Simulation summary

## an O vacancy near the interface of amorphous HfO2 on amorphous InGaZnO4, 4.1 Å into the amorphous InGaZnO4 from interface 2, at a site bonded to 1 Ga + 3 In
HSE06 results
remark: one site in one model; this method missed its lab check
isotropic In-115 hyperfine coupling of the atom with the most spin (charge state +1): 2121.5 MHz

## V_O–F complex near the a-SiO$_{2}$/a-InGaZnO$_{4}$ interface, model 2, 0.4 Å into the amorphous SiO2 from interface 1
HSE06 results
remark: one site in one model; this method missed its lab check
isotropic In-115 hyperfine coupling of the atom with the most spin (charge state 0): 9206.7 MHz

## missing O atom with 2 H atoms added, near the boundary of amorphous HfO$_{2}$ on amorphous InGaZn$_{4}$O$_{7}$, 0.9 Å into the amorphous InGaZn4O7 from interface 2
HSE06 results
remark: one site in one model; this method missed its lab check
isotropic In-115 hyperfine coupling of the atom with the most spin (charge state +1): 3305.3 MHz